Within r2SCAN-L, In3Ge in I4/mmm is found to have a volume of 25.2 Å³ per atom.